HSE06 ΔSCF on r²SCAN+rVV10 geometries run on non-crystalline Si2N2O with 1.7 NH2, 3.4 OH and 3.4 NH terminations per nm², surface Si atom (bonded to O and 3 N, and to O of the adsorbate; 1.9 Å below the adsorbate-free surface's top heavy atom) beside intact adsorbed acetone, surface concentration Γ = 0.85 nm⁻² (remark: its lab check passed, but had no case like this; one small patch, and a learned potential made the glass; the surface is metastable, as it has a lower form) finished: Si 2p3/2 core-level binding energy (CLBE, from the surface's pre-adsorption vacuum level, aligned to one measured peak) = 107.41 eV, ΔE_B(Si 2p3/2) relative to the substrate line = 0.70 eV
HSE06 hybrid DFT run on alpha-Al2O3 (#167), nitrogen incorporated on the oxygen sublattice neighboring a missing oxygen atom, spin-polarized, total moment 1 μB at charge state +2 and 0 μB at charge state +1, not the lowest-energy structure but a metastable one at charge state +2 finished: mass-weighted lattice relaxation ΔQ between the +2 and +1 charge states = 1.61 amu^½ Å, maximum displacement of any atom between the q = +2 and q = +1 geometries = 0.14 Å
HSE06 on r²SCAN geometries run on amorphous In-Ga-Zn-O (In:Ga:Zn = 2:1:3), O atom (bonded to 2 In and 2 Zn; 3.08 Å from the defect) at an O vacancy holding one H (charge -1; as H on metal; the missing O was bonded to 2 In and 1 Ga; nearest metals In at 1.9 Å, Ga at 1.9 Å, In at 2.4 Å, Zn at 2.6 Å and Zn at 3.3 Å) (remark: such values missed their lab check; a learned potential made the glass; it may ionize in a larger cell; metals trap two of the electrons, and in HSE06 such forms are almost never as stable as charge +1) finished: ¹⁷O QCC (C_Q) = 2.99 MHz
PBEsol on rescaled r²SCAN geometries run on Pd (Fm-3m), I trapped at a vacancy (remark: not checked against measurements; run without spin, though r2SCAN would give the crystal moments; the small cell strains the interstitial, raising its energy) finished: log₁₀ c_v for 50% I trapping at 100 °C (c_v in vacancies per host atom) = -77.7, log₁₀ c_v for 50% I trapping at 400 °C (c_v in vacancies per host atom) = -43.1, log₁₀ c_v for 50% I trapping at 800 °C (c_v in vacancies per host atom) = -27.0
DD-RSH-CAM + a hydrogenic model with r²SCAN's band mass run on zinc-blende GaP, lithium interstitial (remark: a lower state may be missing; this method missed its lab check) finished: E(1+/0) - E_VBM = 2.28 eV, E_CBM - E(1+/0) = 0.03 eV [measured: GaP (F-43m): defect level below the conduction band 56 meV (for Li, interstitial donor A, ionization energy, approximate, photoluminescence), defect level below the conduction band 86 meV (for Li, donor, interstitial with four Ga neighbours, associated with another defect)]
HSE06 hybrid DFT run on Pb2ZrTiO6 (#160), iron incorporated on the lead sublattice, 3a site, 9-fold coordinated by O, average neighbour distance 2.77 Å, with elemental reservoirs (remark: a lower state may be missing; a hybrid suits this metal reservoir poorly; not checked against measurements) finished: formation energy with the Fermi level at midgap = -0.21 eV, favored charge state for the Fermi level at the gap center = 0.00 e, defect formation energy ΔH_D,q (q = +3, E_F = E_V) = -2.71 eV, defect formation energy ΔH_D,q (q = +2, E_F = E_V) = -2.56 eV, defect formation energy ΔH_D,q (q = +1, E_F = E_V) = -1.91 eV, defect formation energy ΔH_D,q (q = 0, E_F = E_V) = -0.21 eV
PBEsol ΔSCF on r²SCAN+rVV10 geometries run on hydroxylated hexagonal La2O3(0001), with 10.0 OH per nm², C atom (in C4H12N2Ti; bonded to 3 H and N; one of 4 alike) of the adsorbed product of the step O-H* + O-Ti(NMe2)3* → (O)2Ti(NMe2)2* + HNMe2 (earlier: Ti(NMe2)4 binds at O-H and loses NMe2 as HNMe2), coverage 0.83 per nm² (remark: not checked against measurements; one of several forms of this termination; the surface is metastable, as it has a lower form; the product may have lower forms; a little less sure, as it converged slowly) finished: C 1s core-level shift vs. C bonded to 3 H and N in gas-phase Ti(NMe2)4, averaged over 8 such atoms = -1.14 eV
CCSD(T)//ωB97X-D3(BJ) run on the gas-phase dissociative electron attachment e⁻ + GeCl3(NCO) → GeCl3 + NCO⁻ (remark: not checked against measurements) finished: thermochemical threshold E_th(0 K) = 0.44 eV
HSE06 hybrid DFT run on rhombohedral Bi2Se3, nickel incorporated on the bismuth sublattice (remark: this charge state isn't settled) finished: minimum Ni–Se interatomic distance in charge state -1 = 2.58 Å, off-center displacement of Ni (charge state -1) = 0.25 Å
r2SCAN meta-GGA run on zinc-blende AlAs (#216), silicon incorporated on the aluminum sublattice neighboring silicon incorporated on the aluminum sublattice, charge 0, Cs symmetry, local vibrational mode: the 5th highest of 6 found about its light atoms, mostly of atoms other than the defect's Si and Si, in a phonon gap (remark: the defect has a further local mode, which wasn't calculated) finished: E_kin(atom)/E_kin(mode) for the defect Si farther from its nearest As = 0.02
PBEsol at r²SCAN's lattice run on cuprite Cu2O, chlorine incorporated on the oxygen sublattice neighboring nitrogen incorporated on the oxygen sublattice, charge 0, Cs symmetry, local vibrational mode: the 2nd highest of 2 found about its light atoms (remark: its lab check passed, but had no case like this; the structure may be metastable in r2SCAN; may lie within the host's longitudinal optical band) finished: ω_harm = 648 1/cm
r²SCAN+rVV10 run on otherwise H-saturated Si(110) surface, band of the bend of SiH bonded to three Si (4 modes per cell) beside the reacting site before the step SiH3Cl(g) → SiH3* + Cl* (at two bonded surface atoms (bare Si and bare Si)), supercell cross-section 1.3 nm² finished: minimum harmonic wavenumber among the band's modes = 605 1/cm, highest harmonic frequency in the band = 642 1/cm
r²SCAN+rVV10 run on clean (111) surface of copper, band of the skeletal bend at C bonded to Mo and O (mixed with the skeletal bend at Mo bonded to five C and four Cu; the 2nd highest in wavenumber of 3 such; 4 modes per cell) at the reacting site after the step Mo(CO)6 → Mo(CO)5* + CO*, supercell cross-section 0.9 nm² (remark: not checked against measurements; the product may have lower forms) finished: integrated IR absorption intensity per cell, polarised along the surface normal = 4.1 km/mol
HSE06 hybrid DFT run on ordered ZnSe0.25S0.75 (#215), nitrogen incorporated on the sulfur sublattice, alloy with an ordered atomic arrangement (remark: not converged with the cell's size; a charge may not be stable; the host's gap may be too narrow; not checked against measurements) finished: E(1+/0) - E_VBM = 0.03 eV, E_CBM - E(1+/0) = 3.00 eV
RPBE//r²SCAN+rVV10 run on fluorinated monoclinic HfO2(-111), with 18.3 F per nm², reaction Hf(PEt3)* + PEt3(g) → Hf(PEt3)2* at a top Hf atom (originally bonded to 6 F; already out on the surface, 6.3 Å from its lattice site), in a rebuilt form of the surface, 1.31 nm² cell (remark: not checked against measurements; crowded by its periodic images; the surface has many rebuilt forms, and lower ones may exist; the surface is metastable, as it has a lower form) finished: reaction energy of the ligand's uptake = -0.10 eV
ωB97M(2) with measured sublimation enthalpies and rev-vdW-DF2's formation energy of the solid run on reaction Nb(CH3O)5(g) + 2 SiH2I2(g) → NbSi2(s) + 5 HCHO(g) + 5/2 H2(g) + 4 HI(g) (remark: the same calculation in ωB97M-V missed its lab check) finished: ΔH(298 K) of reaction = 8.39 eV
r2SCAN meta-GGA run on GaAs (F-43m), Ni on Ga's site at the Ga core of the 30° Shockley partial, Burgers vector 1/6⟨112⟩, line along ⟨110⟩, glide plane (111), core structure: glide set, with its core atoms paired along the line, one defect per 16.0 Å of line (remark: this method missed its lab check in Si) finished: dislocation binding energy for a Fermi level 0.18 eV above the valence band maximum, positive if attractive = 0.61 eV, dislocation binding energy for a Fermi level 0.88 eV above the valence band maximum, positive if attractive = 0.03 eV
ωB97M-V/SMD//B3LYP-D4 run on the aqueous cleavage of the Si-O bond of SiF3-OTi(OH)3 (a cluster model of a silicate of Ti) by H3PO4, 3 further explicit waters, etchant at 1 mol/L, associative path (remark: this method missed its lab check; the vibrations don't confirm a saddle; the metal has fewer neighbors than in many solids, so may react far more easily than its film; the metal may hold too few waters; forms with a further bridge, which can be much lower, were left out) finished: in vacuo electronic energy contribution to the free energy of activation at 25 °C = -20.7 kJ mol⁻¹, continuum solvation contribution to ΔG‡ at 25 °C = 73.9 kJ mol⁻¹, vibrational zero-point term in the activation Gibbs energy at T = 25 °C = -4.3 kJ mol⁻¹, thermal enthalpy part of the Gibbs energy barrier at 25 °C = 1.3 kJ mol⁻¹, entropy correction (-TΔS) to the Gibbs activation energy at 25 °C = -2.6 kJ mol⁻¹
r²SCAN+rVV10 run on ZnEt2 adsorbed on hydroxylated monoclinic ZrO2(001), with 7.5 bridging OH per nm², associative (non-dissociative) adsorption at 0.93 nm⁻² finished: Q_Bader(adsorbate), net = -0.02 e, E_vac(after adsorption) − E_vac(before adsorption) = 0.12 eV
binary-encounter-Bethe (BEB) theory on G0W0 levels//ωB97X-D3(BJ) run on gaseous CHClBr, name: bromochloromethyl radical (remark: not checked against measurements) finished: total ionization cross section at an incident electron energy of 10 eV = 0.127 Å², total ionization cross section at an incident electron energy of 12 eV = 0.449 Å², total ionization cross section at an incident electron energy of 15 eV = 1.77 Å², total ionization cross section at an incident electron energy of 20 eV = 4.16 Å², total ionization cross section at an incident electron energy of 30 eV = 7.31 Å², total ionization cross section at an incident electron energy of 50 eV = 9.68 Å²
PBEsol on rescaled r²SCAN geometries run on OsAl (#221), phosphorus interstitial, p(PH3) = p(H2) = 1 bar, assuming no compound formation (remark: not checked against measurements) finished: log10 of the equilibrium concentration of dissolved P in atoms per host atom at 100 °C = -46.3, log10 of the equilibrium concentration of dissolved P in atoms per host atom at 400 °C = -25.5, log10 of the equilibrium concentration of dissolved P in atoms per host atom at 800 °C = -15.7
LAK + defect scattering theory run on CuAl (C2/m), N at a vacancy of Cu near Cu on Al's site, replacing one 4i Al atom whose nearest neighbor is Cu at 2.50 Å, cell with β = 125° (remark: not checked against measurements) finished: direction-averaged residual resistivity per atomic percent in the dilute limit = 26.3 μΩ cm per at.%
r²SCAN+rVV10 run on amorphous SiO2 slab bearing 4.1 OH per square nanometer of surface, band of the O-H stretch of weakly hydrogen-bonded OH bonded to Si (one mode per cell) at the reacting site before the step O-H* + (O)2MoCl3* → (O)3MoCl2* + HCl (earlier: MoCl5 binds at O-H and loses Cl as HCl, then the grafted group loses Cl as HCl to another O-H), supercell cross-section 1.5 nm² (remark: one small patch, and a learned potential made the glass; noisy force constants) finished: longitudinal Cartesian force constant between the bonded atoms = 48.8 eV/Å²
r²SCAN+rVV10 run on clean (0001) surface of ruthenium, band of the symmetric Ru-C stretch of CH3 bonded to three Ru (3 modes per cell) at the reacting site after the step AlMe2* → AlMe* + Me* (earlier: AlMe3 monomer dissociates at its bond to Me), supercell cross-section 1.0 nm² (remark: one Me had left the Al atom beforehand, which the equation doesn't show; the product may have lower forms) finished: bond length averaged over the stretching bonds = 2.293 Å, longitudinal Cartesian force constant between the bonded atoms = 2.2 eV/Å²